compound & symmetry & system & functional & remark & result \\
\hline
hexagonal BiO₃Ti & P6₃/mmc, no. 194 & - & DFT (PBEsol) & - & electronic DOS in a window of about ±0.2 eV centered on the Fermi energy 0.588 states/eV per atom \\
triclinic C₈H₆O₄S₂W & P1̄, no. 2 & at 1 GPa & rev-vdW-DF2 & - & effective mass of electrons 2.94 m_0 \\
orthorhombic B₆Ta₄V & Cmmm, no. 65 & - & DFT (PBEsol) & - & cell volume per atom 10.2 Å³ per atom \\
tetragonal CrPt₇ & I4/mmm, no. 139 & -1.5% uniaxial strain along [001] & DFT (PBEsol) & doubtful & elastic strain energy 2.247 meV/atom \\
TiAl2 & Cmmm & +6.75% shear strain between [001] and [010] & MEAM (force field) & - & elastic strain energy 16.63 meV/atom; shear stress 4.818 GPa \\
tetragonal AuGaS₂ & P4₂/m, no. 84 & - & HSE06 hybrid DFT & doubtful: two programs disagree under PBEsol & mean nearest-neighbour distance 2.303 Å; cell parameter a 6.422 Å; lattice parameter c 6.128 Å; mean Ga-site bond distance (CN = 4) 2.310 Å \\
tetragonal Co₆CrY & P4/mmm, no. 123 & - & DFT (PBEsol) & doubtful & D_calc 8.631 g/cc; mean nearest-neighbour distance 2.436 Å; cell parameter a 3.643 Å; lattice parameter c 7.170 Å; mean Co-site bond distance (CN = 12) 2.566 Å \\
tetragonal Au₂MgSe₄Si & I4̄2m, no. 121 & - & HSE06 hybrid DFT & - & cell volume per atom 24.7 Å³ per atom \\
GaAlBP3 & Cm & - & AK13 & - & hole conductivity effective mass (directional harmonic mean) 0.347 m_0 \\
tetragonal As₂In₄NP & P4̄m2, no. 115 & - & DFT (PBEsol) & - & C44 35.90 GPa; ν_VRH 0.320; hardness (Vickers, empirical estimate) 4.350 GPa; polycrystalline longitudinal elastic wave velocity vl 4.365 km/s; polycrystalline shear wave velocity 2.247 km/s; Debye temperature ΘD from the average sound velocity 260.4 K \\
tetragonal GeInLiSe₄ & I4̄, no. 82 & - & GAM & - & hole conductivity effective mass (directional harmonic mean) 0.481 m_0 \\
triclinic As₄CoP₄Rh₃ & P1, no. 1 & - & r2SCAN meta-GGA & - & cell volume per atom 15.8 Å³ per atom \\
half-Heusler GePtTi & F4̄3m, no. 216 & +1.2% biaxial strain in the (110) plane & TASK & doubtful & effective mass of electrons 0.56 m_0 \\
SbBr3 & P-31m & - & DFT-LDA & - & isotropic shear modulus μ (Hill approximation) 6.65 GPa; Hill Young's modulus EH 17.24 GPa; C11 28.82 GPa; C12 12.86 GPa; C13 6.18 GPa \\
monoclinic ordered Mg₀.₂₅Zn₀.₇₅Se & C2/m, no. 12 & - & optPBE-vdW & - & ΔHf -0.65 eV atom⁻¹ \\
Bi2Ir2O7 & Fd-3m & +1.6% uniaxial strain along [111] & r2SCAN meta-GGA & - & cell volume per atom 12.7 Å³ per atom \\